DFT results

Crystal; Case; Method; Remark; Result
reaction MoH2Cp2* → MoH2(Cp)* + (Cp)* on Mo(321) precovered with 1.8 (Cp) per nm²; supercell area of 1.67 nm²; harmonic transition-state theory on optB88-vdW//rev-vdW-DF2; "the same calculation in rev-vdW-DF2 missed its lab check on clean surfaces' barriers; the barrier may be far too high, as the path may not begin at the reactant's lowest pose; any barrier to entering the layer is left out; may be too fast, as any rise to the separated fragments isn't counted"; log10 γ (reaction probability per gas-phase collision with the surface, no blocking by the layer, 300 °C) 0.0
conversion of adsorbed HCOOH to adsorbed COOH plus adsorbed hydrogen on Rh(111) covered beforehand by 1.3 hfac per nm²; 1.57 nm² cell, hfac: hexafluoroacetylacetonate; harmonic transition-state theory on RPBE//rev-vdW-DF2; any barrier to entering the layer is left out; log10 γ (reaction probability per gas-phase collision with the surface, no blocking by the layer, 300 °C) -8.7
reaction Ru(cymene)(tmm)* → Ru(tmm)* + cymene* on Ru(0001) precovered with 3.8 NH per nm²; 1.59 nm² cell, cymene: p-cymene, tmm: trimethylenemethane; harmonic transition-state theory on RPBE//rev-vdW-DF2; "the path may rise further; any barrier to entering the layer is left out; only an estimate, as no saddle converged; may be too fast, as any rise to the separated fragments isn't counted"; log10 γ (reaction probability per gas-phase collision with the surface, no blocking by the layer, 300 °C) -29.3
reaction Si2Cl6* → 2 SiCl3* on Co/Si-terminated CoSi(100) precovered with 20.5 Co per nm²; supercell area of 1.17 nm²; harmonic transition-state theory on RPBE//rev-vdW-DF2; "the path may rise further; only an estimate, as no saddle converged; may be too fast, as any rise to the separated fragments isn't counted; further bonds break past the saddle"; log₁₀ of the surface reaction probability per collision from the gas phase at 300 °C -13.9
the reaction Si3H8* → SiH3SiHSiH3* + H* on Ni-terminated δ-Ni2Si(100) (axes b < a < c) precovered with 2.9 PF3 per nm²; 1.05 nm² cell; harmonic transition-state theory on r2SCAN+rVV10//rev-vdW-DF2; "the same calculation in rev-vdW-DF2 missed its lab check on clean surfaces' barriers; the layer rearranges into a higher form than its reference, and a lower one may exist"; log10 γ (reaction probability per gas-phase collision with the surface, no blocking by the layer, 300 °C) 0.0
reaction Pt(CH2CHCH2)2* → Pt(CH2CHCH2)(CH2CHCH)* + H* on Si-terminated PtSi(011) (axes b < a < c) precovered with 3.8 CH2CHCH2 per nm²; supercell area of 1.58 nm²; harmonic transition-state theory on RPBE//rev-vdW-DF2; "the layer rearranges into a higher form than its reference, and a lower one may exist; any barrier to entering the layer is left out; may be too fast, as any rise to the separated fragments isn't counted"; log10 γ (reaction probability per gas-phase collision with the surface, no blocking by the layer, 300 °C) -15.8
the reaction Ir(CH2CHCH2)(CO)3* → Ir(CH2CCH2)(CO)3* + H* on Ir(211) precovered with 7.7 CO per nm²; 1.82 nm² cell; harmonic transition-state theory on RPBE//rev-vdW-DF2; may be too fast, as any rise to the separated fragments isn't counted; log10 γ (reaction probability per gas-phase collision with the surface, no blocking by the layer, 300 °C) -18.0
elementary step Si3H8* → SiH3SiH2* + SiH3* on the Si-terminated tetragonal WSi2(112) slab bearing 14.5 additional Si adatoms per nm²; supercell area of 1.24 nm²; harmonic transition-state theory on rev-vdW-DF2; "this method missed its lab check on clean surfaces' barriers; the layer rearranges into a lower form than its reference; the search may have missed a lower arrangement of the layer"; log₁₀ of the surface reaction probability per collision from the gas phase at 300 °C -6.3
Al–N(CH3)2 bond scission in adsorbed Al(N(CH3)2)2(EtCp) giving Al(N(CH3)2)(EtCp)* + N(CH3)2* on NiAl(100) with Al termination; -; harmonic transition-state theory on RPBE//rev-vdW-DF2; -; log₁₀ of the surface reaction probability per collision from the gas phase at 300 °C -0.9
the reaction Si3H8* → SiH3SiH2SiH2* + H* on Si-terminated tetragonal MoSi2(112) precovered with 1.8 C6H6 per nm²; 1.65 nm² cell; harmonic transition-state theory on optB88-vdW//rev-vdW-DF2; "the same calculation in rev-vdW-DF2 missed its lab check on clean surfaces' barriers; any barrier to entering the layer is left out"; log10 γ (reaction probability per gas-phase collision with the surface, no blocking by the layer, 300 °C) -4.4
reaction AlH3(N(CH3)3)* → AlH2(N(CH3)3)* + H* on Al-terminated γ-TiAl(110) precovered with 7.3 Br per nm²; supercell area of 1.37 nm²; harmonic transition-state theory on optB88-vdW//rev-vdW-DF2; "the same calculation in rev-vdW-DF2 missed its lab check on clean surfaces' barriers; the layer has a lower arrangement that the search missed; the surface itself rearranges; counts from the reactant's rearranged layer; the top may be too high, as its layer is in a higher form than the reactant's; may include a further rebuilding of the surface; any barrier to entering the layer is left out; may be too fast, as any rise to the separated fragments isn't counted"; log10 γ (reaction probability per gas-phase collision with the surface, no blocking by the layer, 300 °C) 0.0
Si2H6(a) → SiH3SiH2(a) + H(a) on Si-terminated TaSi2(10-12) predosed to a coverage of 15.7 F atoms/nm²; supercell area of 1.53 nm²; harmonic transition-state theory on rev-vdW-DF2; "this method missed its lab check on clean surfaces' barriers; the layer has a lower arrangement that the search missed; the surface itself rearranges; counts from the reactant's rearranged layer; the search may have missed a lower arrangement of the layer; may include a further rebuilding of the surface"; log10 γ (reaction probability per gas-phase collision with the surface, no blocking by the layer, 300 °C) -7.2